At the DFT-PBEsol level, a neutral Sb-on-Ga antisite defect (next to 1 As and 3 Sb) in ordered GaAs0.5Sb0.5 (P3m1, no. 156) (36-site supercell, all Δμ = 0 relative to the elemental phases) shows a defect formation energy of 1.80 eV.

At the rev-vdW-DF2 level, the neutral Se self-interstitial in 2H-WSe2 (24-atom supercell at +0.5% equibiaxial strain parallel to (0001), W-rich growth conditions) shows a defect formation energy of 4.81 eV.

At the SevenNet-l3i5+D3(BJ) (machine-learned potential) level, a neutral O vacancy in ZrO2 (P42/nmc) (48-atom cell, Zr-rich) shows a defect formation energy of 0.73 eV.

At the PBE+D3(BJ) level, a neutral O vacancy (site 1 of 6) in SnSiGeO6 (P1, no. 1) (27-site supercell, all Δμ = 0 relative to the elemental phases) (remark: doubtful: it includes the strain energy of another functional's geometry) shows a defect formation energy of 3.37 eV.

According to DFT-PBE, a neutral Al-on-Sc antisite defect in scandium aluminum nitride ScAl2N3 (P-3m1, no. 164) (36-site supercell, all Δμ = 0 relative to the elemental phases) has a defect formation energy of 0.55 eV.

At the WC level, a neutral Na vacancy in NaCrN2 (I-42d) (32-atom cell, from the pure elements) (remark: doubtful: it includes the strain energy of another functional's geometry) shows a defect formation energy of 1.67 eV.

At the PET-OMat-S (machine-learned potential) level, a neutral Nb vacancy in niobium molybdenum carbide NbMoC2 (P-3m1, no. 164) (36-site supercell, all Δμ = 0 relative to the elemental phases) shows a defect formation energy of 4.41 eV.

According to r²SCAN+rVV10, a neutral H interstitial in HfZr4C2N3 (Cm) (30-atom cell, from the pure elements) has a defect formation energy of 1.30 eV.

According to SevenNet-l3i5 (machine-learned potential), a neutral Tl vacancy in TlCl (Fm-3m) (32-atom cell, Cl-rich) has a defect formation energy of -0.99 eV.

According to DFT-PBEsol, a neutral interstitial Cu atom in ordered Si2.5Ge0.5C2 (Cm, no. 8) (30-site supercell, all Δμ = 0 relative to the elemental phases) has a defect formation energy of 3.20 eV.

According to DFT-r2SCAN, a neutral Ti-on-Zr antisite defect in ordered Zr0.5Ti0.5O2 (Pnc2, no. 30) (24-site supercell, all Δμ = 0 relative to the elemental phases) (remark: doubtful: it includes the strain energy of another functional's geometry) has a defect formation energy of 1.30 eV.

At the DFT-PBE level, a neutral interstitial F atom in diamond cubic Sn (32-site supercell, all Δμ = 0 relative to the elemental phases) (remark: doubtful) shows a defect formation energy of -2.52 eV.

At the DFT-PBEsol level, a neutral Si vacancy (site 2 of 5) in ordered TiSi0.875Ge0.125 (P2/m, no. 10) (32-site supercell, all Δμ = 0 relative to the elemental phases) shows a defect formation energy of 2.13 eV.

At the DFT-r2SCAN level, a neutral interstitial Cu atom in Ge2PbC3 (P3m1, no. 156) (24-site supercell, all Δμ = 0 relative to the elemental phases) shows a defect formation energy of 3.68 eV.

At the PET-OMAD-S (machine-learned potential) level, a neutral Zr-on-Si antisite defect (next to 4 Ir, 2 Ta and 3 Zr) in zirconium tantalum iridium silicide ZrTaIr2Si2 (Pmn21, no. 31) (24-site supercell, all Δμ = 0 relative to the elemental phases) shows a defect formation energy of 3.75 eV.

At the DFT-PBEsol level, a neutral Si vacancy (site 2 of 5) in ordered Ge0.125Si0.875 (C2/m, no. 12) (32-atom supercell, Si-rich conditions) (remark: doubtful: it includes the strain energy of another functional's geometry) shows a defect formation energy of 3.59 eV.

At the r²SCAN+rVV10 level, the neutral N self-interstitial in yttrium scandium gallium nitride YScGaN3 (P3m1, no. 156) (-3% biaxial (0001) strain, 24-atom supercell, elemental reference states) (remark: doubtful: it includes the strain energy of another functional's geometry) shows a defect formation energy of 3.49 eV.

At the SevenNet-l3i5 (machine-learned potential) level, a neutral Rh vacancy in NdRh2Si2 (I4/mmm) (25-atom cell, from the pure elements) shows a defect formation energy of 2.35 eV.

According to DFT (LDA), the neutral Ga self-interstitial in ordered Ga0.5Al0.5P (R3m, no. 160) (28-site supercell, all Δμ = 0 relative to the elemental phases) (remark: doubtful: it includes the strain energy of another functional's geometry) has a defect formation energy of 3.24 eV.

According to DFT-PBEsol, a neutral Cd vacancy in B1 CdS (32-atom supercell, Cd-rich conditions) (remark: doubtful) has a defect formation energy of 2.57 eV.

According to DFT-r2SCAN, a neutral O vacancy (site 4 of 4) in ordered YTa0.5Nb0.5O4 (P2, no. 3) (24-site supercell, all Δμ = 0 relative to the elemental phases) (remark: doubtful: it includes the strain energy of another functional's geometry) has a defect formation energy of 6.52 eV.

At the MACE-MPA-0 (machine-learned potential) level, a neutral Te vacancy (next to 3 Cd and 1 Hg) in Cd2HgSeTe2 (P3m1, no. 156) (24-site supercell, all Δμ = 0 relative to the elemental phases) shows a defect formation energy of 1.41 eV.

At the AM05 level, a neutral interstitial H atom in rock-salt BaTe (Fm-3m, no. 225) (32-atom supercell, Te-rich conditions) (remark: doubtful: it includes the strain energy of another functional's geometry) shows a defect formation energy of 1.57 eV.

According to DFT (LDA), a neutral Ta-on-Zr antisite defect in zirconium tantalum carbide ZrTaC2 (R-3m, no. 166) (28-site supercell, all Δμ = 0 relative to the elemental phases) has a defect formation energy of 0.76 eV.

According to DFT-PBEsol, a neutral Cd-on-Zn antisite in MgCd2ZnS4 (Pm) (32-atom cell, from the pure elements) has a defect formation energy of 0.23 eV.

At the r²SCAN+D3(BJ) level, a neutral As vacancy in NaBiAsBr (R3m, no. 160) (28-site supercell, all Δμ = 0 relative to the elemental phases) shows a defect formation energy of 2.02 eV.

According to MS2, a neutral N vacancy (next to 3 Al, 1 In and 2 Sc) in ordered Sc0.25In0.25Al0.5N (P2/m, no. 10) (32-site supercell, all Δμ = 0 relative to the elemental phases) (remark: doubtful: it includes the strain energy of another functional's geometry) has a defect formation energy of 3.72 eV.

According to DFT-PBE, a neutral Sb-on-As antisite in In4P2AsSb (Pm) (32-atom cell, from the pure elements) (remark: doubtful: it includes the strain energy of another functional's geometry) has a defect formation energy of 0.62 eV.

According to r²SCAN+D3(BJ), a neutral Ge-on-Si antisite in Y2GeSiO7 (Cm) (55-atom cell, from the pure elements) (remark: doubtful: it includes the strain energy of another functional's geometry) has a defect formation energy of 3.69 eV.

At the SevenNet-l3i5 (machine-learned potential) level, a neutral O vacancy (site 3 of 6) in ordered Ga1.5Al0.5O3 (Cm, no. 8) (40-site supercell, all Δμ = 0 relative to the elemental phases) shows a defect formation energy of 5.15 eV.

At the DFT-r2SCAN level, a neutral Sn vacancy in zinc-blende Si0.5Sn0.5 (32-atom supercell, Sn-rich conditions) (remark: doubtful: it includes the strain energy of another functional's geometry) shows a defect formation energy of 4.09 eV.

According to PBE+D3(BJ), a neutral interstitial H atom in titanium tin sulfide TiSnS4 (P-3m1, no. 164) (-1.2% biaxial (0001) strain, 24-atom supercell, elemental reference states) has a defect formation energy of 0.09 eV.